Q: What does CCSD(T)//ωB97X-D3(BJ) give for the gas-phase abstraction CuI + SiCl3 → Cu + SiCl3I (remark: the same calculation in ωB97M-V missed its lab check on transition metals' reaction enthalpies)?
A: The reaction enthalpy at 298 K is -28.5 kJ/mol.

Task: estimate the ωB97M-V//ωB97X-D3(BJ) result for the reaction of ScBr$_3$ with PH$_3$ to form Sc(PH$_2$)Br$_2$ and HBr in the gas phase (remark: this method missed its lab check on transition metals' reaction enthalpies).
Answer: reaction enthalpy at 298 K 155.9 kJ/mol, Gibbs energy of reaction at 100 °C and 1 bar 147.2 kJ/mol, Gibbs energy of reaction at 200 °C and 1 bar 144.7 kJ/mol, Gibbs energy of reaction at 300 °C and 1 bar 141.9 kJ/mol and Gibbs energy of reaction at 400 °C and 1 bar 139.1 kJ/mol